- Ti-Cr compound TiCr2 in Fd-3m, shear strain of +3.38% between the [001] and [110] directions: PET-OMat-S (machine-learned potential) (remark: without LO-TO splitting) highest zone-center phonon frequency 414 cm-1